Computed values

Formula; Case; Theory; Remark; Result
clean c-TaN(100), distorted; "reaction Hf(NMe2)4 → Hf(NMe2)3* + NMe2* (Hf(NMe2)4 = tetrakis(dimethylamido)hafnium) at a full inhibitor layer of (dimethylamino)trimethylsilane (bound by SiMe3(NMe2) → SiC5H14N* + ½ H2; 1.9 per nm²), 1.54 nm² cell"; r2SCAN+rVV10; "not checked against measurements; its electronic state is in doubt; the ideal slab's distortion is peculiar to this cell; the top is only an upper limit; the top may be a constrained point on the way into the layer; the top of the way in, as none of the reaction's own was located"; "apparent activation energy relative to the separated reactants -0.55 eV; ΔETS, inhibited minus uninhibited surface, each at its best site 2.78 eV"
amorphous SiO2 with 4.1 OH/nm²; "reaction [C4H12NSi]* + Mo(MeCp)(CO)2(NO) → [C4H12NSi]Mo(MeCp)(CO)(NO)* + CO (Mo(MeCp)(CO)2(NO) = dicarbonyl(methylcyclopentadienyl)(nitrosyl)molybdenum) at a full inhibitor layer of bis(dimethylamino)dimethylsilane (bound by SiMe2(NMe2)2 + H* → SiC4H12N* + C2H7N; 2.1 per nm²), less one molecule per cell,, 1.45 nm² cell"; optB88-vdW//r2SCAN+rVV10; "not checked against measurements; an unconfirmed saddle; one patch of a glass that a learned potential made; the reference layer relaxed to a lower form; the slab has a lower form"; "apparent activation energy relative to the separated reactants 1.25 eV; barrier height measured from the adsorbed state 2.27 eV"
amorphous WO3 with 4.1 OH per nm² (a model of tungsten's native oxide); "reaction O-H* + HfCl4 → O-HfCl3* + HCl at a full inhibitor layer of butylphosphonic acid (bound by BuPO3H2 + OH* → PC4H10O3* + H2O; 1.4 per nm²), less one molecule per cell,, 1.46 nm² cell"; optB88-vdW//r2SCAN+rVV10; "not checked against measurements; one patch of a glass that a learned potential made"; "apparent activation energy relative to the separated reactants -0.67 eV; barrier height measured from the adsorbed state 0.48 eV; ΔETS, inhibited minus uninhibited surface, each at its best site 0.12 eV; E(adsorbed products) − E(separated reactants) -1.04 eV; reaction energy from the separated reactants to the separated products -0.98 eV"
clean (0001) facet of Ru; "reaction [C2H3O2]* + Ru(acac)2(CO)2 → [C2H3O2]Ru(acac)2(CO)* + CO (Ru(acac)2(CO)2 = bis(acetylacetonato)dicarbonylruthenium) at a full inhibitor layer of acetic acid (bound by AcOH → C2H3O2* + ½ H2; 7.6 per nm²), 1.57 nm² cell"; optB88-vdW//r2SCAN+rVV10; "not checked against measurements; a higher saddle may lie on the way; from a constrained structure, not a true saddle"; "apparent activation energy relative to the separated reactants 1.99 eV; barrier height measured from the adsorbed state 2.70 eV"
Ge(100) (2×1) reconstructed surface with every dimer atom capped by one H; reaction MoCl5 → MoCl4* + Cl*, 1.28 nm² cell; optB88-vdW//r2SCAN+rVV10; "r2SCAN+rVV10 missed its lab check on barriers; a lower path may exist"; apparent activation energy relative to the separated reactants 0.00 eV
pristine (100) surface of TiN; "reaction [C8H17O3P]H* + MoO2Cl2 → [C8H17O3P]MoOCl2(OH)* at a full inhibitor layer of octylphosphonic acid (bound by OctPO3H2 → PC8H18O3* + ½ H2; 5.0 per nm²), less one molecule per cell,, 1.78 nm² cell"; r2SCAN+rVV10; "not checked against measurements; a higher saddle may lie on the way; its electronic state is in doubt; the top may be a constrained point on the way into the layer"; apparent activation energy relative to the separated reactants -0.31 eV
4H-SiC(0001) surface with each outermost Si atom capped by a single H; reaction Si-H* + MoCl5 → Si-Cl* + MoHCl4, 0.98 nm² cell; HSE06-D3(BJ)//r2SCAN+rVV10 with a ωB97M-V cluster correction; "r2SCAN+rVV10 missed its lab check on barriers; on the hexagonally stacked one of this polytype's two terraces"; apparent activation energy relative to the separated reactants 0.78 eV
clean (111) facet of Cu; "reaction HfCp2Me2 → Hf(C5H5)2Me* + Me* (HfCp2Me2 = bis(cyclopentadienyl)dimethylhafnium) at a full inhibitor layer of pyridine (bound by pyridine → C5H4N* + ½ H2; 4.7 per nm²), less one molecule per cell,, 1.48 nm² cell"; r2SCAN+rVV10; "not checked against measurements; from a constrained structure, not a true saddle; its electronic state is in doubt"; "apparent activation energy relative to the separated reactants 1.01 eV; barrier height measured from the adsorbed state 1.74 eV; ΔETS, inhibited minus uninhibited surface, each at its best site 1.37 eV"
clean (110) facet of W; "reaction SiH3(NiPr2) → SiH2(NiPr2)* + H* (SiH3(NiPr2) = (diisopropylamino)silane) at a full inhibitor layer of aniline (bound by aniline → C6H6N* + ½ H2; 2.7 per nm²), 1.48 nm² cell"; r2SCAN+rVV10; "not checked against measurements; a higher saddle may lie on the way; an unconfirmed saddle"; "apparent activation energy relative to the separated reactants -1.68 eV; barrier height measured from the adsorbed state 0.13 eV"
amorphous Al2O3 with 7.2 OH/nm²; "reaction O-H* + MoO2(acac)2 → O-MoO2(acac)* + Hacac (MoO2(acac)2 = bis(acetylacetonato)dioxomolybdenum) at a full inhibitor layer of acetylacetone (enol) (bound by Hacac + OH* → C5H7O2* + H2O; 3.6 per nm²), 1.11 nm² cell"; rev-vdW-DF2//r2SCAN+rVV10; "not checked against measurements; one patch of a glass that a learned potential made; the slab has a lower form"; "apparent activation energy relative to the separated reactants 1.85 eV; E(adsorbed products) − E(separated reactants) 0.07 eV; reaction energy from the separated reactants to the separated products 0.33 eV"
hydroxylated monoclinic ZrO2(-111), with 4.5 bridging OH per nm²; "reaction [C4H8O]H* + MoCl5 → [C4H8O]MoCl4* + HCl at a full inhibitor layer of butanal (bound by butanal + H* → C4H9O*; 3.0 per nm²), less one molecule per cell,, 1.33 nm² cell"; HSE06-D3(BJ)//r2SCAN+rVV10; "not checked against measurements; other bonds change too"; "apparent activation energy relative to the separated reactants -1.28 eV; barrier height measured from the adsorbed state 0.57 eV; reaction energy from the separated reactants to the separated products -2.29 eV"
amorphous HfO2 with 6.7 OH/nm²; "reaction O-H* + Y(MeCp)3 → O-Y(MeCp)2* + MeCpH (Y(MeCp)3 = tris(methylcyclopentadienyl)yttrium) at a full inhibitor layer of butanethiol (bound by BuSH + OH* → C4H9S* + H2O; 3.3 per nm²), less one molecule per cell,, 1.19 nm² cell"; HSE06-D3(BJ)//r2SCAN+rVV10; "not checked against measurements; an unconfirmed saddle; one patch of a glass that a learned potential made"; "apparent activation energy relative to the separated reactants -0.55 eV; barrier height measured from the adsorbed state 0.89 eV; ΔETS, inhibited minus uninhibited surface, each at its best site 0.49 eV"
Si(110):H with one Si–H bond per top-layer atom; reaction Si3H8 → SiH(SiH3)2* + H* (opening one of the surface's Si-Si bonds), 1.25 nm² cell; ωB97M-V//r2SCAN+rVV10 with a CCSD(T) cluster correction; r2SCAN+rVV10 missed its lab check on barriers; apparent activation energy relative to the separated reactants 2.48 eV
amorphous Ta2O5 with 4.7 OH per nm², carrying the product of Ru(PhEt)(Et-chd) → RuC8H12* + C8H10* (and then C8H10 leaves to the gas); reaction Ru(Et-chd)* + H2 → RuH(Et-chd·H)*, 1.27 nm² cell; rev-vdW-DF2//r2SCAN+rVV10; "not checked against measurements; a barrierless path may exist; a lower path may exist; one patch of a glass that a learned potential made; the precursor's own reaction is doubtful; the slab has a lower form"; "apparent activation energy relative to the separated reactants 0.60 eV; largest barrier from a minimum on the path itself 0.93 eV"
hydroxylated wurtzite ZnO(0001) (5.6 bridging OH/nm²); "reaction O-H* + HfCl4 → O-HfCl3* + HCl at a full inhibitor layer of aniline (bound by aniline + OH* → C6H6N* + H2O; 4.9 per nm²), less one molecule per cell,, 1.44 nm² cell"; optB88-vdW//r2SCAN+rVV10; "not checked against measurements; from a constrained structure, not a true saddle; the polar slab has an unscreened field; the reference layer relaxed to a lower form; the true top may be higher"; "apparent activation energy relative to the separated reactants 0.74 eV; barrier height measured from the adsorbed state 1.46 eV; ΔETS, inhibited minus uninhibited surface, each at its best site 3.34 eV"
bare NiSi(010), in the setting Pnma, whose b is the shortest axis; "reaction MoO2Cl2 → MoOCl2* + O* at a full inhibitor layer of aniline (bound by aniline → C6H6N* + H*; 2.7 per nm²), 1.13 nm² cell"; r2SCAN+rVV10; "not checked against measurements; the slab has a lower form"; "apparent activation energy relative to the separated reactants -1.84 eV; barrier height measured from the adsorbed state 1.26 eV; ΔETS, inhibited minus uninhibited surface, each at its best site 0.61 eV; E(adsorbed products) − E(separated reactants) -2.17 eV"